Cl atom loss from gaseous Si(SiH₃)Cl₂ to form Si(SiH₃)Cl | r²SCAN-D4//ωB97X-D3(BJ) (remark: not checked against measurements) | bond dissociation energy at 0 K 3.87 eV
amorphous Si₃N₄ with surface densities of 4.3 NH₂ and 4.3 NH per nm², reaction N-H* + HfCl4 → N-HfCl3* + HCl, 1.16 nm² cell | optB88-vdW//r²SCAN+rVV10 (remark: r2SCAN+rVV10 missed its lab check on barriers; its edge-sharing tetrahedra may be unusually reactive; one patch of a glass that a learned potential made; the slab has a lower form) | activation barrier (from the adsorbed state) 0.80 eV | transition-state energy (relative to the separated reactants) -1.22 eV